Calculated properties

anatase TiO₂ [I4₁/amd, No. 141], substitutional chromium impurity at the titanium site, minimum-energy configuration at every charge state
functional: DFT-HSE06
remark: the supercell may bias an open shell's anisotropy; not checked against measurements
change in formation energy at a hydrostatic volume change of -1.5% (charge 0): -42 meV
change in formation energy at a hydrostatic volume change of +1.5% (charge 0): 37 meV
change in formation energy at -2% biaxial strain in the (001) plane (charge 0): -3 meV
change in formation energy at +2% biaxial strain in the (001) plane (charge 0): -14 meV
change in formation energy at -1% strain under uniaxial stress along [100] in the most favourable orientation (charge 0): -35 meV
change in formation energy at +1% strain under uniaxial stress along [100] in the most favourable orientation (charge 0): -35 meV

silicon substituted for carbon near the interface of SiO₂ with the (11-20) face of 4H-SiC, 2.0 Å inside the 4H-SiC as measured from interface 2, site with 4 bonds to Si
functional: HISS
remark: one site in one model; includes a wider rearrangement of the stack; not converged with the cell's size; its depth differs with its charge; the same calculation in HSE06 missed its lab check
transition level above valence band of 4H-SiC (+2/0): 1.26 eV

isolated neutral Sc–Tc diatomic system, lowest state found, referenced to the free atoms
functional: scalar-relativistic ωB97M-V
remark: not checked against measurements
interaction energy (1.2 Å apart): 36.60 eV
interaction energy (1.3 Å apart): 20.53 eV
interaction energy (1.4 Å apart): 10.59 eV
interaction energy (1.5 Å apart): 4.717 eV
interaction energy (1.6 Å apart): 1.531 eV
interaction energy (1.8 Å apart): -1.083 eV

zincblende SiGe, interstitial silicon, an ordered alloy, charge 0, atom: Si with 4 Si at 2.35 to 2.49 Å and 1 Ge at 2.56 Å, part of the defect
functional: DFT-r2SCAN
remark: leaves out electrons in basins with no nucleus
Bader charge of Si (ground state): -0.16 e
change in the Bader charge of Si (from the perfect crystal): -0.51 e

a-In–Ga–Zn–O with cation ratio In:Ga:Zn = 1:3:6, O atom (bonded to 1 Ga and 3 Zn; 2.46 Å from the defect) at an O vacancy holding one H (charge -1; as H on metal; the missing O was bonded to 2 Ga and 2 Zn; nearest metals Ga at 1.3 Å, Zn at 1.8 Å, Zn at 2.0 Å, Zn at 3.1 Å and Ga at 3.6 Å)
functional: HSE06 on r²SCAN geometries
remark: such values missed their lab check; a learned potential made the glass; metals trap two of the electrons, and in HSE06 such forms are almost never as stable as charge +1; includes a lasting rearrangement of the glass
quadrupole coupling C_Q of ¹⁷O: 1.18 MHz

gas-phase dissociative ionization e⁻ + SeMe(SH) → Se(SH) + CH3⁺ + 2 e⁻
functional: PBE0-D3(BJ)//ωB97X-D3(BJ)
remark: not checked against measurements
thermochemical threshold energy at 0 K: 12.33 eV

H in place of O at the 180° domain wall on (010) in polar orthorhombic (Pca21) HfO2, with the tetragonal pattern reversed and the polar layers in register, which is locally Pbca, charge +1, defect at (0.25, 0.25, 0.25) of the non-polar parent's cell, 4-fold O site, one defect per 53 Å² of wall
functional: PBEsol on r²SCAN+rVV10 geometries
remark: not checked against measurements; uncorrected for its images' field, which can attract the wall
binding energy to the wall (positive if they attract): -0.001 eV
size of its energy difference between the two domains: 0.000 eV

clean copper (111) surface, reaction Ru(EtCp)2 → C14H17Ru* + H* (by C-H scission; Ru(EtCp)2 = bis(ethylcyclopentadienyl)ruthenium) at a full inhibitor layer of 1-hexyne (bound by BuCCH → C6H9* + ½ H2; 6.1 per nm²), less one molecule per cell,, surface cell area 1.48 nm²
functional: rev-vdW-DF2//r²SCAN+rVV10
remark: not checked against measurements; the inhibitors move aside, over an unknown barrier
transition-state energy (relative to the separated reactants): 2.06 eV
activation barrier (from the adsorbed state): 2.69 eV
shift of the transition-state energy by the inhibitor (inhibited less uninhibited surface, each at its best site): 1.72 eV
reaction energy (from the separated reactants to the adsorbed products): 1.40 eV

amorphous SiO2 with 4.1 OH per nm², H2O adsorbed on a full inhibitor layer of 1,2,4-triazole (bound by triazole + OH* → C2H2N3* + H2O; 3.4 per nm²), 1.45 nm² cell
functional: transition-state theory on optB88-vdW//r²SCAN+rVV10
remark: r2SCAN+rVV10 missed its lab check on layers' densities and losses; one patch of a glass that a learned potential made; the slab has a lower form
Arrhenius activation energy of molecular desorption (250 °C): 0.52 eV
log10 of the rate constant of molecular desorption in s⁻¹ (150 °C): 10.9
log10 of the rate constant of molecular desorption in s⁻¹ (250 °C): 12.1
log10 of the rate constant of molecular desorption in s⁻¹ (350 °C): 12.9

wurtzite AlN with Be on 8.33% of the cation sites and Ti on 8.33% of the cation sites, stress-free, one quasi-random Al40Be4Ti4N48 cell
functional: DFT-HSE06
longitudinal sound speed along c at open circuit: 10.38 km/s

V_O in a-In-Zn-O (In:Zn = 1:5), mean value over the sites
functional: HSE06 (relaxed in HSE06) + transition-state theory with r²SCAN prefactors
remark: a learned potential made the glass; not checked against measurements
log10 of the lowest-barrier hop's rate per second (charge +2, the vacancy moves, at 100 °C): 4.2
log10 of the lowest-barrier hop's rate per second (charge +2, the vacancy moves, at 250 °C): 6.7
log10 of the lowest-barrier hop's rate per second (charge +2, the vacancy moves, at 400 °C): 8.1

amorphous SiO₂ with one OH group per six Si atoms (Si₃₆O₇₅H₆ model), reaction Si-O + HF → Si-F + H-O of one molecule with one Si-O bond, one scissile bond of 1.64 Å selected for a low-lying transition state, with 4 O around the target Si and 2 Si around the leaving O, whose other bond is at 120° to it
functional: r²SCAN on r²SCAN+rVV10 geometries
remark: barely checked against measurements; the glass is a bond-switching model; probably about 0.2 eV too low, to judge by coupled cluster on molecules; counted from a lower form of the glass
transition-state energy (relative to the free gas and the empty glass): 0.64 eV

the reaction CH2C(O)CHC(CH2)O* → CH2C(O)CHC(CH)O* + H* on Ru(0001)
functional: harmonic transition-state theory on RPBE//rev-vdW-DF2
log10 of the forward rate constant in s⁻¹ (200 °C): 2.9
log10 of the forward rate constant in s⁻¹ (300 °C): 4.7
log10 of the forward rate constant in s⁻¹ (400 °C): 6.0
log10 of the backward rate constant in s⁻¹ (300 °C, per site at unit coverages): 8.4

clean tungsten (110) surface, reaction HfCp(NMe2)3 → C11H22HfN3* + H* (by C-H scission; HfCp(NMe2)3 = (cyclopentadienyl)tris(dimethylamido)hafnium) at a full inhibitor layer of pyridine (bound by pyridine → C5H4N* + ½ H2; 4.7 per nm²), surface cell area 1.48 nm²
functional: r²SCAN+rVV10
reacting C-H distance at the transition state: 1.77 Å
reacting H-W distance at the transition state: 1.98 Å
reacting C-W distance at the transition state: 3.24 Å

a-In–Ga–Zn–O with cation ratio In:Ga:Zn = 1:1:4, Ga atom (bonded to 4 O; 3.28 Å from the defect) at interstitial H (charge -1; as H on metal; nearest metals Ga at 1.5 Å, In at 2.3 Å, Zn at 2.5 Å, Zn at 2.5 Å and Zn at 3.1 Å)
functional: DFT-r2SCAN
remark: such values missed their lab check; a learned potential made the glass; usually not the lowest form at this charge; includes a lasting rearrangement of the glass
quadrupole coupling C_Q of ⁷¹Ga: 10.3 MHz
field-gradient asymmetry η: 0.10

Si–O bond cleavage in Si(OH)₃-OZr(OH)₃ (zirconium silicate cluster model) by OH⁻ in aqueous solution, 3 added explicit waters, c(etchant) = 1 mol/L, along the associative path
functional: LC-ωPBE-D3(BJ)/SMD//B3LYP-D4
remark: this method missed its lab check; includes the metal's uptake of water; the metal may hold too few waters; forms with a further bridge, which can be much lower, were left out
Gibbs energy of the reactant complex relative to the separated reactants (25 °C): -63.1 kJ/mol
Gibbs energy of the first transition state relative to the separated reactants (Si-O forms, 25 °C): 14.2 kJ/mol
Gibbs energy of the first intermediate relative to the separated reactants (adduct, 25 °C): 4.1 kJ/mol
Gibbs energy of the second intermediate relative to the separated reactants (adduct, 25 °C): -22.0 kJ/mol
Gibbs energy of the third transition state relative to the separated reactants (Si-O breaks, 25 °C): -4.2 kJ/mol
Gibbs energy of the product complex relative to the separated reactants (25 °C): -44.6 kJ/mol